Calculated properties

Q: What does DFT-r2SCAN give for P2SeS2 (space group I212121, orthorhombic) (without spin polarization)?
A: The density is 1.71 g/cm³ and the cohesive energy is 3.11 eV/atom.

Q: What does DFT-r2SCAN give for GaMg2Cu3O8 (space group R-3m, rhombohedral)?
A: The computed band gap is 1.01 eV.

Task: estimate the r2SCAN+rVV10 result for NbF4 (space group C2/m, monoclinic).
Answer: net moment 0.00 μB/atom

Q: What does r2SCAN+rVV10 give for Ti2CsICl4 (space group C2/m, monoclinic)?
A: The energy of formation is -1.78 eV/atom.

Task: estimate the DFT-r2SCAN result for Hg3K2S4 (space group Ibam, orthorhombic).
Answer: net moment 0.00 μB/atom

Task: estimate the DFT-r2SCAN result for Fe2CuO6 (space group P312, trigonal).
Answer: largest atomic moment 2.93 μB, magnetisation 0.00 T and lead of parallel spins over the best other order -2 meV per magnetic atom

Q: What does DFT-r2SCAN give for Bi2O2Se (space group P-3m1)?
A: The net moment is 0.00 μB/atom.

Q: What does DFT-PBE give for TiMgBaS4 (space group I-4, tetragonal)?
A: The computed band gap is 2.03 eV.